DFT results

| Compound | Functional | Remark | Result |
|---|---|---|---|
| single Si atom interacting with a perfect free-standing graphene monolayer | transition-state theory on HSE06-D3(BJ) on r2SCAN+rVV10 geometries | not checked against measurements; bonds of the sheet break open; the atom probably desorbs more easily than it passes; assumes that the spin changes freely; rough, by a factor of ten or more; no tunnelling | base-10 logarithm of the through-sheet barrier-crossing rate in s⁻¹ (from the landing position, 25 °C) -106.9; base-10 logarithm of the through-sheet barrier-crossing rate in s⁻¹ (from the landing position, 400 °C) -40.9 |
| one Ne atom on free-standing graphene with a four-atom hole (one C and its three neighbours) | transition-state theory on HSE06-D3(BJ) on r2SCAN+rVV10 geometries | not checked against measurements; rough, by a factor of ten or more; no tunnelling | log10(rate/s⁻¹) for single-pore barrier crossing from the gas (p = 1 bar, T = 25 °C) -21.2; log10(rate/s⁻¹) for single-pore barrier crossing from the gas (p = 1 bar, T = 400 °C) -6.0 |
| one N atom on free-standing graphene with a divacancy whose 4 rim atoms are replaced by O | transition-state theory on r2SCAN+rVV10 | not checked against measurements; bonds of the sheet break open; rough, by a factor of ten or more; no tunnelling | base-10 logarithm of the through-sheet barrier-crossing rate in s⁻¹ (from the landing position, 25 °C) -21.0; log10 of the prefactor for crossing the barrier through the sheet in s⁻¹, from where it lands, 25 °C 13.3; base-10 logarithm of the through-sheet barrier-crossing rate in s⁻¹ (from the landing position, 400 °C) -1.9; log10 of the prefactor for crossing the barrier through the sheet in s⁻¹, from where it lands, 400 °C 13.3 |
| one S atom on free-standing graphene with a single C vacancy whose 3 rim atoms are replaced by N | transition-state theory on HSE06-D3(BJ) on r2SCAN+rVV10 geometries | not checked against measurements; bonds of the sheet break open; the atom probably desorbs more easily than it passes; rough, by a factor of ten or more; no tunnelling | base-10 logarithm of the through-sheet barrier-crossing rate in s⁻¹ (from the landing position, 25 °C) -42.9; base-10 logarithm of the through-sheet barrier-crossing rate in s⁻¹ (from the landing position, 400 °C) -11.9 |